Simulation summary

## IrPtSn2 [Pmma]
r²SCAN results
L*: 78
CIELAB a*: -1
CIE 1976 b* coordinate: 4
CIE 1976 a,b chroma: 4

## La2Zn7Sn intermetallic [P-4m2]
r²SCAN results
L*: 80
CIELAB a*: 0.00
CIE 1976 b* coordinate: 1
CIE 1976 a,b chroma: 2

## strontium copper gold germanide Sr2Cu3AuGe4 [P-4m2]
r²SCAN results
L*: 79
CIELAB a*: 0.00
CIE 1976 b* coordinate: 28
CIE 1976 a,b chroma: 28

## barium ruthenium phosphide BaRu2P2 [I4/mmm]
r²SCAN results
L*: 70
CIELAB a*: 5
CIE 1976 b* coordinate: 2
CIE 1976 a,b chroma: 5

## barium rhodium tin nitride Ba2Rh2Sn2N [C2/m]
r²SCAN results
L*: 71
CIELAB a*: 3
CIE 1976 b* coordinate: 4
CIE 1976 a,b chroma: 5

## Sr2CuIn7 intermetallic [P-4m2]
r²SCAN results
L*: 82
CIELAB a*: 4
CIE 1976 b* coordinate: -4
CIE 1976 a,b chroma: 6

## AgZn6Ga5 intermetallic [Pmmm]
r²SCAN results
L*: 91
CIELAB a*: 0.00
CIE 1976 b* coordinate: 0.00
CIE 1976 a,b chroma: 0.00

## Pt9In2Sb [P4/mmm]
r²SCAN results
L*: 84
CIELAB a*: -1
CIE 1976 b* coordinate: 5
CIE 1976 a,b chroma: 5

## La3Rh2Zn2Si4 [Immm]
r²SCAN results
L*: 76
CIELAB a*: -3
CIE 1976 b* coordinate: 2
CIE 1976 a,b chroma: 3

## Th3Pt intermetallic [Cmcm]
r²SCAN results
L*: 88
CIELAB a*: -1
CIE 1976 b* coordinate: 2
CIE 1976 a,b chroma: 2

## yttrium copper zinc germanide Y2Cu3ZnGe4 [P-4m2]
r²SCAN results
L*: 78
CIELAB a*: 0.00
CIE 1976 b* coordinate: 1
CIE 1976 a,b chroma: 1

## MgHf3Ir4 intermetallic [R-3m]
r²SCAN results
L*: 70
CIELAB a*: 5
CIE 1976 b* coordinate: 5
CIE 1976 a,b chroma: 7

## Ni3GeAs [Pmmn]
r²SCAN results
L*: 74
CIELAB a*: 2
CIE 1976 b* coordinate: 9
CIE 1976 a,b chroma: 9

## BaPtBi intermetallic [Imma]
r²SCAN+rVV10 results
L*: 73
CIELAB a*: 0.00
CIE 1976 b* coordinate: 1
CIE 1976 a,b chroma: 1

## Sn4SbAsSe2 [P2/m]
r²SCAN+rVV10 results
L*: 86
CIELAB a*: 3
CIE 1976 b* coordinate: 1
CIE 1976 a,b chroma: 3

## Y6Ru5Ag intermetallic [Immm]
r²SCAN results
L*: 74
CIELAB a*: 4
CIE 1976 b* coordinate: 7
CIE 1976 a,b chroma: 8

## L21 InPd2Tm
r²SCAN results
L*: 80
CIELAB a*: 3
CIE 1976 b* coordinate: 37
CIE 1976 a,b chroma: 37

## Sr3Au3In8 [Immm]
r²SCAN results
L*: 83
CIELAB a*: 0.00
CIE 1976 b* coordinate: -3
CIE 1976 a,b chroma: 3

## calcium zinc phosphide Ca2ZnP [Amm2]
r²SCAN results
L*: 70
CIELAB a*: -8
CIE 1976 b* coordinate: 3
CIE 1976 a,b chroma: 8

## Cu4AuZn4 intermetallic [I4/mmm]
r²SCAN results
L*: 83
CIELAB a*: 11
CIE 1976 b* coordinate: 2
CIE 1976 a,b chroma: 11

## SrMg4In4 [P42/nmc]
r²SCAN results
L*: 88
CIELAB a*: 0.00
CIE 1976 b* coordinate: 0.00
CIE 1976 a,b chroma: 0.00

## La4As3O4 [Amm2]
r²SCAN results
L*: 56
CIELAB a*: 6
CIE 1976 b* coordinate: -4
CIE 1976 a,b chroma: 7

## Mg6PtAg2 [P-3m1]
r²SCAN results
L*: 92
CIELAB a*: -1
CIE 1976 b* coordinate: 2
CIE 1976 a,b chroma: 2

## Au5SiSb [P4/mmm]
r²SCAN results
L*: 85
CIELAB a*: -2
CIE 1976 b* coordinate: 2
CIE 1976 a,b chroma: 3